Simulation summary

We ran v2-sregTM on substitutional Ti on the vanadium site (site 2 of 2) in V$_{3}$WTa$_{2}$C$_{6}$ [P$\bar{1}$] (substitution level 1/6) and found that its DOS near E$_{F}$ (about ±0.4 eV) is 0.407 states/eV per atom. We ran AM05 on Pt substituting for Ni (site 1 of 3) in Ni3Bi2Se2 [C2/m] (1 in 12) and found that its DOS near E$_{F}$ (about ±0.4 eV) is 0.385 states/eV per atom. When substitutional In on the Ga site in GaCo$_{4}$Y$_{2}$Ge$_{3}$ [P$\bar{4}$m2] (substitution level 1/4) is calculated with r²SCAN, the DOS near E$_{F}$ (about ±0.4 eV) is 0.725 states/eV per atom. When substitutional Co on the Ni site in NiSc$_{2}$La [P4/mmm] (substitution level 1/8) is calculated with MS-PBEl, the DOS near E$_{F}$ (about ±0.4 eV) is 1.069 states/eV per atom. We ran HISS on neutral antisite Bi on the Mg sublattice (site 1 of 3) in BiY$_{6}$Mg$_{5}$ [Immm] (calculated in a cell of 24 atoms) and found that its DOS near E$_{F}$ (about ±0.4 eV) is 0.527 states/eV per atom. When Bi$_{3}$Sn$_{4}$In$_{4}$Sb [P$\bar{4}$3m] is calculated with rMS-RPBEl (remark: doubtful), the DOS near E$_{F}$ (about ±0.4 eV) is 0.318 states/eV per atom. We ran r²SCAN on Fe$_{4}$VSc [F$\bar{4}$3m] (remark: doubtful) and found that its DOS near E$_{F}$ (about ±0.4 eV) is 0.740 states/eV per atom, its spin polarization P close to the Fermi level is -39.05 % and its maximum site-projected spin moment is 2.657 Bohr magnetons. We ran HSEsol on a neutral vacant Sn site (site 4 of 4) in Sn$_{4}$GeSi$_{7}$ [Cm] (calculated in a cell of 36 atoms) and found that its DOS near E$_{F}$ (about ±0.4 eV) is 0.067 states/eV per atom. When a neutral vacant Ca site in CaSb$_{3}$ [C2/m] (calculated in a cell of 32 atoms) is calculated with r2SCAN+D3(BJ)-ATM, the DOS near E$_{F}$ (about ±0.4 eV) is 0.263 states/eV per atom. We ran r²SCAN on substitutional Zn on the Ag site (next to 11 Ag and 1 As) in Ag$_{8}$As [I4/mmm] (substitution level 1/24) and found that its DOS near E$_{F}$ (about ±0.4 eV) is 0.293 states/eV per atom. When substitutional Ir on the Co site in Heusler Co$_{2}$FeGe [Fm$\bar{3}$m] (substitution level 1/16) is calculated with BLYP, the DOS near E$_{F}$ (about ±0.4 eV) is 1.174 states/eV per atom, the spin polarization P close to the Fermi level is -67.69 %, the total magnetic moment per cell is 42.58 Bohr magnetons and the maximum site-projected spin moment is 2.750 Bohr magnetons. When substitutional Ba on the Zr site in 1T-ZrTe$_{2}$ [P$\bar{3}$m1] (substitution level 1/9) is calculated with HISS+SOC, the DOS near E$_{F}$ (about ±0.4 eV) is 0.229 states/eV per atom.